Simulation summary

BaSrTiSe4 in P21/m by hybrid DFT (HSE06) -> calculated widest gap near the Fermi level 2.641 eV, calculated gap between filled and empty levels 2.641 eV
Ti5PtZn2 in I4/mmm by MACE-MPA-0 (machine-learned potential) -> lowest optical phonon at the zone centre (negative if imaginary) 67.29 cm⁻¹